Within DFT (PBEsol), a neutral Li-on-Sc antisite in LiScTi2O6 (space group R3) (periodic cell with 40 atoms) is found to have a total spin magnetic moment of the cell of 2 Bohr magnetons and a maximum local spin moment of 0.218 Bohr magnetons.